Simulation summary

According to DFT-HSE06, the Y-F pair (Y$_\text{Al}$–F$_\text{O}$) in sapphire (Al$_2$O$_3$) (charge 0, spin 1/2, about C1 symmetry, nucleus: Al with 6 O at 1.85 to 1.98 Å, 5.41 Å from the atom with the most spin) (remark: this charge is never the stable one; the isotropic part lacks core polarization) has a smallest-magnitude principal component of A(²⁷Al) of 21.8 MHz, a ²⁷Al principal hyperfine constant A$_{ii}$ (middle in magnitude) of 21.8 MHz and a principal ²⁷Al hyperfine coupling of largest magnitude of 25.3 MHz. At the DFT-HSE06 level, the Sc-Li pair (Sc$_\text{Al}$–Li$_\text{Al}$) in wurtzite AlN (P6$_3$mc, #186) (charge 0, spin 1, about Cs symmetry, nucleus: Al with 4 N at 1.87 to 1.91 Å, 1.91 Å from the atom with the most spin, mean of 2 alike) (remark: the isotropic part lacks core polarization) shows a smallest-magnitude principal component of A(²⁷Al) of -9.58 MHz, a ²⁷Al principal hyperfine constant A$_{ii}$ (middle in magnitude) of -12.1 MHz and a principal ²⁷Al hyperfine coupling of largest magnitude of -12.4 MHz.